{"formula": "TaMoC2(100)", "sg": "Imm2", "case": "7.4 Å thick film", "xc": "GGA-PBEsol", "workfunction [eV]": 4.13}
{"formula": "Ti3In", "case": "(0001)-oriented film, ~7 Å thick, outermost In replaced by Hf", "xc": "GGA-PBE", "workfunction [eV]": 4.25}
{"formula": "FeCoSi4(11-20)", "sg": "R-3m", "case": "7.6 Å thick film", "xc": "GGA-PBEsol", "remark": "doubtful", "workfunction [eV]": 4.90}
{"formula": "MgCdZnO3(100)", "sg": "P21/m", "case": "11.0 Å thick film", "xc": "GGA-PBEsol", "workfunction [eV]": 5.02}